Computed values

We ran PBE0-D3(BJ)//ωB97X-D3(BJ) on the gas-phase DEA reaction MnCl(CO)2 + e⁻ → Mn(CO)2⁻ + Cl (remark: not checked against measurements; a ground state's spin is unsure) and found that its thermochemical threshold energy at 0 K is 3.40 eV.
We ran CCSD(T)//ωB97X-D3(BJ) on the gas-phase dissociative ionization e⁻ + AlMe3(NCMe) → AlMe2(NCMe)⁺ + CH3 + 2 e⁻ (NCMe: acetonitrile) (remark: not checked against measurements) and found that its thermochemical threshold energy at 0 K is 8.25 eV.
When the gas-phase ion-pair formation e⁻ + ZnEt(NHMe) → Zn(NHMe)⁻ + C2H5⁺ + e⁻ is calculated with CCSD(T)//ωB97X-D3(BJ) (remark: not checked against measurements), the thermochemical threshold energy at 0 K is 9.92 eV.
When the dissociative attachment reaction e⁻ + [TaF5]2(g) → TaF5⁻(g) + TaF5(g) is calculated with r2SCAN-D4//ωB97X-D3(BJ) (remark: not checked against measurements), the thermochemical threshold energy at 0 K is 0.09 eV.
When the gas-phase dissociative electron attachment e⁻ + RhCp(PMe3) → RhCp⁻ + PMe3 is calculated with PBE0-D3(BJ)//ωB97X-D3(BJ) (remark: not checked against measurements; a ground state's spin is unsure), the thermochemical threshold energy at 0 K is 1.39 eV.
When the gas-phase ion-pair formation e⁻ + Hf(NMe2)3(NEtMe) → Hf(NMe2)2(NEtMe)⁺ + NMe2⁻ + e⁻ is calculated with ωB97M-V//ωB97X-D3(BJ) (remark: not checked against measurements), the thermochemical threshold energy at 0 K is 8.91 eV.
When the gas-phase ion-pair dissociation e⁻ + WO2S → WOS⁺ + O⁻ + e⁻ is calculated with PBE0-D3(BJ)//ωB97X-D3(BJ) (remark: not checked against measurements), the thermochemical threshold energy at 0 K is 13.23 eV.
When the gas-phase reaction e + WSF4 → WSF3 + F⁺ + 2e is calculated with B2GP-PLYP-D3(BJ)//ωB97X-D3(BJ) (remark: not checked against measurements), the thermochemical threshold energy at 0 K is 22.85 eV.
When the gas-phase dissociative electron attachment e⁻ + InHFCl → InHF + Cl⁻ is calculated with PBE0-D3(BJ)//ωB97X-D3(BJ) (remark: not checked against measurements), the thermochemical threshold energy at 0 K is 0.32 eV.
When the gas-phase DEA channel Ga(CF3)3 + e⁻ → Ga(CF3)2⁻ + CF3 is calculated with PBE0-D3(BJ)//ωB97X-D3(BJ) (remark: not checked against measurements), the thermochemical threshold energy at 0 K is 0.13 eV.
When the gas-phase DEA reaction AlCl2(SH) + e⁻ → AlCl(SH) + Cl⁻ is calculated with B2GP-PLYP-D3(BJ)//ωB97X-D3(BJ) (remark: not checked against measurements), the thermochemical threshold energy at 0 K is 1.40 eV.
When the gas-phase ion-pair dissociation e⁻ + IrOBr2 → IrOBr⁺ + Br⁻ + e⁻ is calculated with ωB97M-V//ωB97X-D3(BJ) (remark: not checked against measurements), the thermochemical threshold energy at 0 K is 9.10 eV.